Calculated properties

1. the aqueous cleavage of the B-N bond of B(NH2)(OH)-NHB(NH2)2 (a cluster model of boron nitride) by water, 3 further explicit waters, in pure water, associative path: LC-ωPBE-D3(BJ)/SMD//B3LYP-D4 (remark: this method missed its lab check) relative Gibbs energy of intermediate 4 (adduct, 25 °C, separated reactants taken as zero) 21.6 kJ/mol, ΔG(TS5, B-N breaking) at 25 °C relative to separated reactants 41.1 kJ/mol, ΔG of the product complex vs. separated reactants (25 °C) -5.5 kJ/mol
2. Ge–O bond cleavage in Ge(OH)F2-OSiH3 (a cluster model of SiGe oxide) by H3PO4 in aqueous solution, microsolvated by 3 extra waters, 1 mol/L etchant, associative route: LC-ωPBE-D3(BJ)/SMD//B3LYP-D4 (remark: this method missed its lab check) relative Gibbs energy of intermediate 4 (adduct, 25 °C, separated reactants taken as zero) 6.0 kJ/mol, ΔG(TS5, Ge-O breaking) at 25 °C relative to separated reactants 20.0 kJ/mol, ΔG of the product complex vs. separated reactants (25 °C) 6.4 kJ/mol
3. the aqueous cleavage of the Ge-N bond of GeF3-NHGe(OH)3 (a cluster model of the oxidised surface of a nitride of Ge) by H3PO4, 3 further explicit waters, etchant at 1 mol/L, associative path: PBE0-D3(BJ)/SMD//B3LYP-D4 (remark: this method missed its lab check) relative Gibbs energy of intermediate 4 (adduct, 25 °C, separated reactants taken as zero) -74.5 kJ/mol, ΔG(TS5, Ge-N breaking) at 25 °C relative to separated reactants -12.1 kJ/mol, ΔG of the product complex vs. separated reactants (25 °C) -52.1 kJ/mol